At the N12 level, the (110) surface plane of ScAg2Zn (space group P4mm) (4.7 Å thick layer) shows a work function of 3.5 eV.
At the hybrid DFT (HSE06) level, the (101) surface plane of Ba4SnP (space group P4/mmm) (13.7 Å thick layer) shows a work function of 1.7 eV.
According to DFT (PBEsol), the (110) surface plane of Heusler NbCo2Al (6.3 Å thick layer) has a work function of 4.5 eV.
At the DFT (PBEsol) level, the (11-20) surface plane of ordered Ba0.5Ca0.5F (space group R-3m) (10.9 Å thick layer) (remark: doubtful) shows a work function of 2.1 eV.
At the DFT (r2SCAN) level, the (010) surface of Fe5Si (space group Cmmm) (11.8 Å film) (remark: doubtful) shows a work function of 4.9 eV.
According to DFT-LDA, the (100) surface plane of Mn2Hg5 (space group P4/mbm) (9.7 Å thick layer) has a work function of 3.2 eV.
According to DFT (r2SCAN), the (001) surface of YZn2Ge2 (space group Cmcm) (7.9 Å film) has a work function of 4.0 eV.
According to hybrid DFT (HSE06), the (11-20) surface of Ti4C2GeSn (space group P-6m2) (7.8 Å film) has a work function of 3.6 eV.